[transition-state theory on rev-vdW-DF2//r2SCAN+rVV10] clean W(110), reaction [C6H5O3P]H* + MoCl5 → [C6H5O3P]MoCl4* + HCl at a full inhibitor layer of phenylphosphonic acid (bound by PhPO3H2 → PC6H6O3* + ½ H2; 2.0 per nm²), 1.48 nm² slab cell, gas phase at 10 Pa (remark: not checked against measurements; the adsorbed precursor is ionized, so this holds only at about one per cell; with estimated vibrations): log₁₀ of the net reaction rate per surface site (s⁻¹) at 250 °C, side reactions ignored = 4.1, log₁₀ of the net reaction rate per surface site (s⁻¹) at 400 °C, side reactions ignored = 4.1, log₁₀ of the net reaction rate per surface site (s⁻¹) at 550 °C, side reactions ignored = 4.0